DFT results

rev-vdW-DF2 run on Al4BrClI2Se4 (P1), on the lattice of Al4Te4BrClI2 finished: calculated band gap = 1.7 eV
HSE run on O3Sr2Zn (P-3m1), on the lattice of Ca2ZnO3 finished: calculated band gap = 4.9 eV
r²SCAN run on BiNTe2U2 (P-4m2) finished: calculated band gap = 0.0 eV
HISS run on crystalline borazine (BH2N), at 0.5 GPa finished: calculated band gap = 6.8 eV
rev-vdW-DF2 run on Br4LiY (P2/m), +2% uniaxial strain along [010], other dimensions held finished: calculated band gap = 3.0 eV
HSE06+D3(BJ) run on C8H24Cl2CuN4O8 (P-1) (remark: doubtful: the cells may be in different spin or electronic states, so their differences needn't come from the stated change) finished: calculated band gap = 3.6 eV
r²SCAN run on GeO8PbS2 (R-3m), on the lattice of BaGeS2O8 finished: calculated band gap = 3.5 eV
SCAN run on I5TlZn2 (C2), on the lattice of CsZn2I5 finished: calculated band gap = 3.4 eV
PBE0-1/3 run on Ag3AuK4S8Zr2 (C2), +1.6% uniaxial strain along [001] finished: calculated band gap = 3.9 eV
HSE run on Cu3Li (Pm-3m) finished: calculated band gap = 0.0 eV
r²SCAN run on S8O (Pca21) finished: calculated band gap = 2.5 eV
GGA-PBEsol run on Al3Hf3Pd2 (P-62m), on the lattice of Hf3Pd2In3 finished: calculated band gap = 0.0 eV